{"compound": "AgAuMg₂", "space_group": "Fm3̄m", "system": "(110) slab, d_slab = 11.5 Å", "method": "WC", "remark": "doubtful: it includes the strain energy of another functional's geometry", "surface energy [J/m²]": 0.97}
{"compound": "ZnHg₅S₃Se₃", "space_group": "P3m1", "system": "I_Se center (site 1 of 3), 1-in-9 replacement", "method": "hybrid DFT (HSE06)", "remark": "doubtful", "ΔE_sub [eV]": 0.40}
{"compound": "Al₄InAg₃Ba₂", "space_group": "P4̄m2", "system": "neutral v_Al center (site 3 of 3), periodic cell with 30 atoms", "method": "DFT (r2SCAN)", "average nearest-neighbor outward relaxation at the defect site [Å]": 0.100, "maximum host-atom displacement [Å]": 0.638}
{"compound": "hcp Ru", "space_group": "P63/mmc", "system": "V substituting for Ru, 4.17% V", "method": "DFT (r2SCAN)", "unit cell dimension a [Å]": 2.703, "c [Å]": 4.260, "doped-site bond distance d_avg, averaged over the 12 nearest neighbours [Å]": 2.662, "ΔV/V (per-atom volumes) [%]": -0.104}
{"compound": "ZnTe (zinc telluride)", "space_group": "P4₂/mnm", "system": "(100) slab, d_slab = 18.5 Å", "method": "DFT (PBEsol)", "surface energy [J/m²]": 0.20, "experimental value": "ZnTe (F-43m): surface energy = 0.56 J/m² ((110) face, fracture energy, fracture experiments)"}
{"compound": "ZnCuIrSr", "space_group": "R3m", "system": "(112̄0) slab, d_slab = 8.6 Å", "method": "r²SCAN+SOC", "calculated E_g [eV]": 0.00}
{"compound": "GaAuSc", "space_group": "P6₃/mmc", "system": "(112̄0) slab, d_slab = 4.4 Å", "method": "hybrid DFT (HSE06)", "density of states N(E) averaged over approximately E_F ± 0.2 eV [states/eV per atom]": 0.538}
{"compound": "Bi₃Sc₆Te₂S", "space_group": "C2/m", "method": "PET-MAD-S 1.6 (machine-learned potential)", "volume per atom [Å3/atom]": 24.8}
{"compound": "TiMoSn", "space_group": "I4/mmm", "system": "neutral Sn vacancy, 30-atom cell", "method": "DFT (LDA)", "density of states N(E) averaged over approximately E_F ± 0.4 eV [states/eV per atom]": 0.822}
{"compound": "Ga₈P₃As₅", "space_group": "Cm", "method": "hybrid DFT (HSE06)", "calculated largest eigenvalue gap in the neighborhood of the Fermi level [eV]": 1.849, "calculated energy gap between occupied and unoccupied states [eV]": 1.849}
{"compound": "CaSe2O5", "space_group": "C2/c", "system": "(001) surface, 5.4 Å film", "method": "DFT (PBEsol)", "ionisation energy [eV]": 6.50}
{"compound": "SnZr₃Te₈", "space_group": "P6₃mc", "method": "DFT (r2SCAN)", "unit cell dimension a [Å]": 8.238, "c [Å]": 13.67}
{"compound": "Ca₄Sr₄SiGe₃", "space_group": "I4mm", "method": "DFT (r2SCAN)", "ΔE_f [eV per atom]": -0.63}
{"compound": "BiYO₄", "space_group": "C2/c", "system": "(010) slab, d_slab = 16.6 Å", "method": "DFT (PBEsol)", "surface energy [J/m²]": 1.41}
{"compound": "rock-salt zinc oxide", "space_group": "Fm3̄m", "method": "mBJ", "calculated largest eigenvalue gap in the neighborhood of the Fermi level [eV]": 2.827, "calculated energy gap between occupied and unoccupied states [eV]": 2.827, "experimental value": "ZnO (wurtzite, P63mc): band gap = 3.37 eV (bulk)"}
{"compound": "In₄Ag", "space_group": "I4/mmm", "system": "(110) slab, d_slab = 7.0 Å", "method": "DFT (PBEsol)", "surface energy [J/m²]": 0.51}
{"compound": "CdGeN2", "space_group": "Pna21", "system": "(010) surface, 6.9 Å film", "method": "DFT (PBEsol)", "E_vac − E_CBM [eV]": 4.71}
{"compound": "AgNb₂F₁₂", "system": "O_F center (site 3 of 6) in a sheet, 1-in-24 replacement", "method": "hybrid DFT (HSE06)", "remark": "doubtful", "WF [eV]": 8.87}
{"compound": "chalcopyrite ZnGeAs2", "space_group": "I-42d", "system": "Cl substituting for As, 1 in 16", "method": "DFT (LDA)", "remark": "doubtful: it includes the strain energy of another functional's geometry", "ΔE_sub [eV]": 0.19}
{"compound": "CuAgCs₂O₄", "space_group": "Amm2", "system": "(010) slab, d_slab = 10.4 Å", "method": "DFT (r2SCAN)", "calculated lowest direct bandgap [eV]": 1.312}
{"compound": "WVNbTaTe₈", "space_group": "Cm", "method": "rVV10", "volume per atom [Å3/atom]": 27.3}
{"compound": "SrLa4Ag5", "space_group": "P4/mmm", "system": "(110) surface, 5.3 Å film", "method": "DFT (PBEsol)", "density of states N(E) averaged over approximately E_F ± 0.2 eV [states/eV per atom]": 1.334}
{"compound": "PtCo₂W", "space_group": "I4̄m2", "method": "BEEF-vdW", "density of states N(E) averaged over approximately E_F ± 0.4 eV [states/eV per atom]": 0.959, "spin polarization P close to the Fermi level [%]": -35.70, "largest on-site spin moment [μB]": 1.116}
{"compound": "LuScMn2Fe2C4", "space_group": "C2", "method": "DFT (PBEsol)", "volume per atom [Å3/atom]": 10.5}